DFT results

1. cubic Li2IrIn [F-43m], (111)-oriented single crystal, current in the (111) plane at 90° to [10-1], completely diffuse boundary scattering at the surfaces: r2SCAN + a Boltzmann size-effect model (remark: not checked against measurements; its bulk resistivity comes from a calculation that missed its lab check) thin-film resistivity at 295 K (5 nm thick) 17.1 μΩ cm, thin-film resistivity at 295 K (10 nm thick) 12.6 μΩ cm, thin-film resistivity at 295 K (20 nm thick) 10.1 μΩ cm
2. CH3CH2CHC adsorbate on Ni(111): r2SCAN+rVV10//rev-vdW-DF2 (remark: the same calculation in rev-vdW-DF2 missed its lab check) formation energy (against CH4(g) and H2(g)) 3.37 eV